Within PBEsol, monoclinic HfGe2Si3N8 (Pm, monoclinic) is found to have an electron band mass of 0.58 m0. Within PBEsol, In2Al5GaO12 (P1) is found to have an electron band mass of 0.30 m0. Within PBEsol, monoclinic SnHfSiO6 (P2, monoclinic) is found to have an electron band mass of 0.82 m0. SnHfO3 (R-3) was studied in LDA, where its electron band mass equals 0.97 m0. Within r2SCAN+D3(BJ), a 2D sheet of orthorhombic WMoSSe3 (Pmn2_1, orthorhombic) (4 layers thick) is found to have an electron band mass of 0.45 m0. Within GLLB-SC, a 2D sheet of monoclinic Zr2SnPtS8 (C2/m, monoclinic) (1L) is found to have an electron band mass of 0.43 m0. monoclinic Ga3AsP2O12 (C2, monoclinic) was studied in PBEsol, where its electron band mass equals 0.59 m0. Within PBEsol, orthorhombic SnSi2C3 (Cmc2_1, orthorhombic) (remark: doubtful) is found to have an electron band mass of 0.33 m0.